DFT results

HSE06 gives monoclinic In$_2$Ga$_2$Se$_3$S (Pm) a ΔH$_f$ of -0.54 eV/atom.

PET-MAD-S 1.6 (machine-learned potential) gives Cs2MgCdBr6 (Fm-3m) a ΔH$_f$ of -1.79 eV/atom.

r2SCAN predicts that tetragonal Na$_2$CaMgAs$_2$ (P$\bar{4}$m2) has a ΔH$_f$ of -0.84 eV/atom.

r2SCAN gives rhombohedral CrZnSn$_2$O$_6$ (R3) a ΔH$_f$ of -1.73 eV/atom.